Computed values

ordered Zr2Se0.5S0.5 (No. 12); GFN1-xTB (tight binding); mean atomic volume 25.7 Å^3/atom